Calculated properties

DFT (r2SCAN) run on orthorhombic LiBeB4N5 [Cmcm, #63] finished: E_form = -1.26 eV per atom
DFT (r2SCAN) run on hexagonal ScAuSi [P-6m2, #187] finished: mass density = 8.46 g cm⁻³, decomposition energy (negative if stable) = -58 meV atom⁻¹, cohesive energy (E_coh) = 4.84 eV per atom, electronic DOS g(E_F) = 0.12 per eV per atom